DFT results

the reactant complex of the gas-phase reaction Si(CH3)3(N(CH3)2) + C6H5OH → Si(CH3)3(OC6H5) + HN(CH3)2, singlet; second reactant: a molecular model of a phenolic hydroxyl; surface modeled: an oxidised carbon mask, or a resist by ωB97X-D3(BJ) -> entropy at 298 K and 1 bar relative to the separated reactants -172.3 J/(mol K), total Hirshfeld charge on the first reactant's atoms 0.10 e
reactant complex of the gas-phase oxidative addition Rh(acac) + N2H4 → Rh(acac)(NH2)2, triplet; acac: acetylacetonate by ωB97X-D3(BJ) (remark: a ground state's spin is unsure) -> entropy at 298 K and 1 bar relative to the separated reactants -157.6 J/(mol K)
an intermediate of the gas-phase ligand exchange NbI5 + Al(CH3)3 → Nb(CH3)I4 + Al(CH3)2I, singlet, with both the old and the new bonds by ωB97X-D3(BJ) -> entropy at 298 K and 1 bar relative to the separated reactants -197.0 J/(mol K), Nb-H distance (additional bond between the two reactants) 2.27 Å, Nb-H Mayer bond order (additional bond between the two reactants) 0.14, total Hirshfeld charge on the first reactant's atoms 0.12 e
intermediate formed when TaI₅ undergoes gas-phase ligand exchange with AlH(CH₃)₂ to yield TaHI₄ and Al(CH₃)₂I, singlet, with both the old and the new bonds by ωB97X-D3(BJ) -> entropy at 298 K and 1 bar relative to the separated reactants -181.4 J/(mol K), Ta-Al distance (additional bond between the two reactants) 3.17 Å, Ta-Al Mayer bond order (additional bond between the two reactants) 0.19, total Hirshfeld charge on the first reactant's atoms 0.09 e
intermediate complex on the reactant side of the transition state for the gas-phase insertion AlH(CH₃)₂ + SiF₂ → AlH(SiF₂CH₃)(CH₃), singlet by ωB97X-D3(BJ) -> entropy at 298 K and 1 bar relative to the separated reactants -166.1 J/(mol K), Al-F distance (additional bond between the two reactants) 1.85 Å, Al-F Mayer bond order (additional bond between the two reactants) 0.53, H-Si distance (additional bond between the two reactants) 1.73 Å, H-Si Mayer bond order (additional bond between the two reactants) 0.52, total Hirshfeld charge on the first reactant's atoms 0.08 e
MoF₄···HF complex in the exit channel of the gas-phase abstraction reaction between MoF₅ and atomic hydrogen, triplet by ωB97X-D3(BJ) -> entropy at 298 K and 1 bar relative to the separated reactants -76.3 J/(mol K), total Hirshfeld charge on the first reactant's atoms -0.26 e, net spin population on the first reactant's atoms 2.00
the product complex of the gas-phase protolysis Rh(acac)(cod) + HI → Rh(cod)I + Hacac, singlet; Hacac: acetylacetone (enol), acac: acetylacetonate, cod: 1,5-cyclooctadiene by ωB97X-D3(BJ) -> entropy at 298 K and 1 bar relative to the separated reactants -137.0 J/(mol K), total Hirshfeld charge on the first reactant's atoms 0.22 e
CoHCl···AlH₂Cl product complex formed by gas-phase ligand exchange between CoCl₂ and AlH₃, quartet by ωB97X-D3(BJ) -> entropy at 298 K and 1 bar relative to the separated reactants -125.3 J/(mol K), Cl-Al distance (additional bond between the two reactants) 2.28 Å, Cl-Al Mayer bond order (additional bond between the two reactants) 0.64, total Hirshfeld charge on the first reactant's atoms 0.12 e, net spin population on the first reactant's atoms 2.90
intermediate of the gas-phase reaction Zr(N(CH3)2)4 + cyclo[NHSiH2NHSiH2] → Zr(NHSiH2NHSiH2N(CH3)2)(N(CH3)2)3, singlet, with both the old and the new bonds; second reactant: a molecular model of a silazane ring of two Si; surface modeled: silicon nitride by ωB97X-D3(BJ) (remark: a structure keeps a stray imaginary mode) -> entropy at 298 K and 1 bar relative to the separated reactants -220.1 J/(mol K)
SiH₂Cl₂···AlH₂Cl product complex formed by gas-phase ligand exchange between SiHCl₃ and AlH₃, singlet by ωB97X-D3(BJ) -> entropy at 298 K and 1 bar relative to the separated reactants -125.4 J/(mol K), Cl-Al distance (additional bond between the two reactants) 2.50 Å, Cl-Al Mayer bond order (additional bond between the two reactants) 0.37, total Hirshfeld charge on the first reactant's atoms 0.02 e
entrance-channel complex of the gas-phase RhCl(CO)₂ + SiH₃N(CH₃)₂ → Rh(N(CH₃)₂)(CO)₂ + SiH₃Cl exchange reaction, singlet by ωB97X-D3(BJ) -> entropy at 298 K and 1 bar relative to the separated reactants -200.0 J/(mol K), total Hirshfeld charge on the first reactant's atoms -0.14 e
the reactant complex of the gas-phase reaction H2O + Si(OH)3(Si(OH)3) → SiH(OH)3 + Si(OH)4, singlet; second reactant: a molecular model of an oxygen vacancy, which is an Si-Si bond; surface modeled: silica by ωB97X-D3(BJ) -> entropy at 298 K and 1 bar relative to the separated reactants -135.7 J/(mol K), total Hirshfeld charge on the first reactant's atoms 0.04 e
the product complex of the gas-phase protolysis Ru(dmpd)2 + HCl → Ru(dmpd)Cl + Hdmpd, singlet; Hdmpd: 2,4-dimethyl-1,3-pentadiene, dmpd: 2,4-dimethylpentadienyl by ωB97X-D3(BJ) -> entropy at 298 K and 1 bar relative to the separated reactants -133.8 J/(mol K), total Hirshfeld charge on the first reactant's atoms 0.30 e
intermediate formed when Rh(CH₂CHCH₂)(CO)₂ undergoes gas-phase ligand exchange with SiH₂Cl₂ to yield RhCl(CO)₂ and SiH₂ClCH₂CHCH₂, singlet, whose only reacting bonds are the old Rh-C and the new Rh-Cl by ωB97X-D3(BJ) -> entropy at 298 K and 1 bar relative to the separated reactants -174.1 J/(mol K), Rh-Si distance (additional bond between the two reactants) 2.33 Å, Rh-Si Mayer bond order (additional bond between the two reactants) 0.80, total Hirshfeld charge on the first reactant's atoms 0.40 e
intermediate of the gas-phase ligand exchange Hf(N(CH3)2)4 + BH3 → HfH(N(CH3)2)3 + BH2N(CH3)2, singlet, with both the old and the new bonds by ωB97X-D3(BJ) -> entropy at 298 K and 1 bar relative to the separated reactants -184.9 J/(mol K), Hf-B distance (additional bond between the two reactants) 2.44 Å, Hf-B Mayer bond order (additional bond between the two reactants) 0.34, Hf-H distance (additional bond between the two reactants) 2.27 Å, Hf-H Mayer bond order (additional bond between the two reactants) 0.17, total Hirshfeld charge on the first reactant's atoms 0.22 e
precursor complex in the gas-phase ligand metathesis of PtF₆ with Al(CH₃)₃ giving Pt(CH₃)F₅ and Al(CH₃)₂F, triplet by ωB97X-D3(BJ) -> entropy at 298 K and 1 bar relative to the separated reactants -126.9 J/(mol K), F-Al distance (additional bond between the two reactants) 1.74 Å, F-Al Mayer bond order (additional bond between the two reactants) 0.82, total Hirshfeld charge on the first reactant's atoms -0.72 e, net spin population on the first reactant's atoms 0.05